First-principles data

With LAK on r²SCAN geometries, we obtain for an In atom (bonded to 5 O; 3.65 Å from the defect) at an O vacancy holding one H (charge -1; as H on metal; the missing O was bonded to 2 In and 1 Zn; nearest metals In at 1.4 Å, In at 2.4 Å, Zn at 2.6 Å, Ga at 3.1 Å and In at 3.7 Å) in amorphous InGaZnO4 of low density (4.75 g/cm³) (remark: such values missed their lab check, which had only other elements; a learned potential made the glass; metals trap two of the electrons, and in HSE06 such forms are almost never as stable as charge +1) an indium-115 quadrupolar coupling C_Q of 333 MHz.